Formula, System, Method, Remark, Result
an interstitial H2 molecule in amorphous In-Ga-Zn oxide (In:Ga:Zn = 10:1:1), "Fermi level at the conduction band minimum, against H2 gas", r2SCAN meta-GGA, a learned potential made the glass; not checked against measurements, "intact-H₂ formation energy standard deviation (over sites next to voids, defect charge 0) 0.15 eV"
gas-phase abstraction Ru(EtCp)(dmpd) + OH → Ru(cyclo[C(CH2CH2)CHCHCHCH])(dmpd) + H2O, "dmpd: 2,4-dimethylpentadienyl", PBE0-D3(BJ)//ωB97X-D3(BJ), the same calculation in ωB97M-V missed its lab check on transition metals' reaction enthalpies, heat of reaction ΔH at 298 K -16.6 kJ/mol
"Si(100)-(2×1), with one Cl on each dimer atom", "N atom (in C4H12N2Sn; bonded to 2 C and Sn; N-C 1.45 Å, N-Sn 2.02 Å) of reacted Sn(NMe2)4 (split into C4H12Cl2N2Sn (with Cl2 from the slab, with no bond to the surface) and 2 × C2H6N (on Si)), coverage 0.85 per nm²", PBEsol ΔSCF on r2SCAN+rVV10 geometries, "its lab check passed, but had no case like this; other products may be lower", binding energy Eb of the nitrogen 1s level with respect to the vacuum level of the surface without adsorbates (calibrated to one measured line) 403.48 eV
ferroelectric Pca2_1 Hf₀.₅Zr₀.₅O₂(111) film sandwiched between Ru(0001) electrodes under short-circuit conditions, "6 cation planes thick, ordered alloy, hcp Ru strained to fit the film, abrupt single-domain model, polarization counted from cubic fluorite, with 1/2 O removed and 1/2 N added for each outermost cation at its top interface, polarized away from the top interface, planes counted from the interface that the polarization points away from", r2SCAN+rVV10, not checked against measurements, out-of-plane polar off-centering of cations relative to anions in cation plane 2 0.18 angstrom; out-of-plane polar off-centering of cations relative to anions in cation plane 3 0.19 angstrom; out-of-plane polar off-centering of cations relative to anions in cation plane 4 0.19 angstrom; out-of-plane polar off-centering of cations relative to anions in cation plane 5 0.19 angstrom; out-of-plane polar off-centering of cations relative to anions in cation plane 6 0.24 angstrom
"β-Si₃N₄(0001), surface coverage 6.0 NH₂ nm⁻² and 6.0 NH nm⁻²", "reaction N-H* + GaEt3 → N-GaEt2* + C2H6 (first ligand exchange), lateral cell area of 1.50 nm²", transition-state theory on ωB97M-V//r2SCAN+rVV10 with a CCSD(T) cluster correction, r2SCAN+rVV10 missed its lab check on barriers, "lg(k/s⁻¹), adsorbed state → TS, at 100 °C -7.1; lg(k/s⁻¹), adsorbed state → TS, at 200 °C -3.0; lg(k/s⁻¹), adsorbed state → TS, at 300 °C -0.2; lg(k/s⁻¹), adsorbed state → TS, at 400 °C 1.7"
indium-doped wurtzite AlN (25% of cation sites) with dopants only in alternate basal planes, "Al₃₆In₁₂N₄₈ supercell, cell relaxed to zero stress, no domain walls", r2SCAN meta-GGA, not checked against measurements, elastic stiffness constant C11 336 GPa; elastic stiffness constant C12 126 GPa; elastic stiffness constant C13 103 GPa; elastic stiffness constant C33 357 GPa; elastic stiffness constant C44 92 GPa
cubic GaSb, Co(Ga), DD-RSH-CAM, this charge state isn't settled, distance between Co and its nearest neighbor Sb in the -1 charge state 2.63 angstrom; Co dopant offset from the lattice site at q = -1 0.06 angstrom
bare (111)-oriented rhodium surface, "ordered monolayer of the thiol C12H26S (R-SH → RS* + ½ H2, R = dodecyl), 4.02 molecules/nm², 1 per cell", rev-vdW-DF2, -, gauche defect count of the molecular tails 0 per cell; mean number of adsorbate–substrate bonds 3 per molecule; mean S_ads–Rh_surf bond length 2.50 angstrom